First-principles data

crystal	system	method	remark	result
4H-CSi	Cu interstitial, 4H structure, charge state +1, electron-phonon scattering not included, defect density 1e20 cm^-3	r2SCAN + T-matrix and Boltzmann transport	this method missed its lab check on dopants that give free carriers; the defect's scattering is probably a little low	in-plane (⊥ c) lattice thermal conductivity at 300 K 194 W m⁻¹ K⁻¹; κ_L ∥ c at 300 K 166 W m⁻¹ K⁻¹
Al at the coincidence interface of Rh(111) with Al-terminated α-Al2O3(0001)	0.75 nm² of interface per solute atom, surface cell ratio 3:1, relative rotation 30°, residual Al2O3 strain -2.2% / -2.2%	RPBE	not checked against measurements; an idealized interface, with no sites tried inside the Al2O3; the cell's two interfaces act on each other across the thin layer	E_seg at the most favorable segregation site, relative to a substitutional site in bulk Rh (negative if bound) -0.36 eV
gaseous InCl3(OMe2)	name: trichloro(dimethyl ether)indium	ωB97M-V//ωB97X-D3(BJ)	-	In 5s weight in the excess-electron MO of the relaxed anion 43 %; Cl 3p weight in the excess-electron MO of the relaxed anion 35 %; In 5p weight in the excess-electron MO of the relaxed anion 15 %; excess-electron orbital weight outside the occupied free-atom shells (relaxed anion) 5 %; √⟨r²⟩ of the excess-electron orbital at the anion's equilibrium structure 2.2 Å
wz-AlN with a cation-site Gd concentration of 33.3%	(0001) film, +3% epitaxial strain, one Al32Gd16N48 SQS supercell	LDA	the same calculation in r2SCAN+rVV10 missed its lab check	high-frequency relative permittivity ε_∞ perpendicular to c 5.92; ε_∞ parallel to c 6.00
antiparallel bilayer of GaSe in AbbA BaaB stacking	stacking notation starts at the bottom, capitals mark anions	rev-vdW-DF2	not checked against measurements	interlayer shear phonon frequency with the layers treated as rigid 12.5 1/cm; ω_LBM (rigid layers) 25.5 1/cm
amorphous form of InGaZnO4	O atom (bonded to 3 In and 1 Zn at 2.08 to 2.13 Å), quenched structure 6, no defects	LAK on r2SCAN geometries	such values missed their lab check; a learned potential made the glass	¹⁷O C_Q 1.75 MHz
CH3C(CH2)CH3* → CH3C(CH2)CH2* + H* on W(110)	-	harmonic transition-state theory on RPBE//rev-vdW-DF2	-	lg(k_fwd/s⁻¹) at 200 °C 7.8; lg(k_fwd/s⁻¹) at 300 °C 8.7; lg(k_fwd/s⁻¹) at 400 °C 9.4; log10 of the reverse reaction rate per site in s⁻¹ at unit coverages and 300 °C 1.2; base-10 logarithm of the reactive sticking coefficient at 300 °C -4.5
clean α-Al2O3(0001) slab	Ta atom (bonded to 5 Cl, and to 3 O of the surface) of intact adsorbed TaCl5, adsorption density 0.73 nm⁻²	r2SCAN on r2SCAN+rVV10 geometries	-	Ta Bader charge (ground state) 2.63 e
α-cristobalite SiO2(101) with 4.9 Q3 silanols (single Si-OH) per nm²	reaction Y-O-H* + Hf(NMe2)4 → Y-O-Hf(NMe2)3* + HNMe2 (next cycle's ligand exchange; following O-H* + YCp3 → O-Y(C5H5)2* + CpH and then O-Y(C5H5)2* + H2O → O-Y(C5H5)(OH)* + CpH and then O-Y(C5H5)(OH)* + H2O → O-Y(OH)2* + CpH; the grafted Y is bonded to three O and one OH of the surface), surface cell area 1.63 nm²	ωB97M-V//r2SCAN+rVV10	r2SCAN+rVV10 missed its lab check on barriers; a barrierless path may exist; a lower path may exist; a surface group had already gained or lost an atom, unlike in the equation; the reference surface relaxed to a lower form; the starting fragment isn't quite the equation's	activation energy with respect to the adsorbed reactant 0.35 eV; saddle-point energy relative to the separated reactants -1.49 eV; reverse barrier from the adsorbed products 1.03 eV
hydroxylated m-ZrO2(-111) with 4.5 × 10¹⁴ bridging OH/cm²	reaction [C6H6N]* + Ru(tmm)(CO)3 → [C6H6N]Ru(tmm)(CO)2* + CO (Ru(tmm)(CO)3 = tricarbonyl(trimethylenemethane)ruthenium) at a full inhibitor layer of aniline (bound by aniline + OH* → C6H6N* + H2O; 2.3 per nm²), 1.33 nm² surface unit cell	ωB97M-V//r2SCAN+rVV10	not checked against measurements; the separated products may be too high	E(separated products) − E(separated reactants) 0.54 eV
Au single atom on defective free-standing 1H-WSe2 monolayer with one missing W atom	-	r2SCAN+rVV10	this method missed its lab check	binding energy at the global-minimum site with respect to the free atom, positive if bound 3.90 eV; E_TS − E_free atom for penetration through the sheet -3.65 eV; ΔE at the most stable site vs. bulk Au -0.08 eV; energy at the through-sheet saddle point with respect to bulk gold 0.17 eV; energy change from an adatom on the pristine sheet to the most stable site -2.95 eV; energy relative to an adatom on the pristine sheet at the transition state for passing through -2.70 eV
the reaction CHNH* → CH* + NH* on Si-terminated Mo3Si(110)	-	harmonic transition-state theory on RPBE//rev-vdW-DF2	-	lg(k_fwd/s⁻¹) at 200 °C 3.7; lg(k_fwd/s⁻¹) at 300 °C 5.4; lg(k_fwd/s⁻¹) at 400 °C 6.6; log10 of the reverse reaction rate per site in s⁻¹ at unit coverages and 300 °C 2.2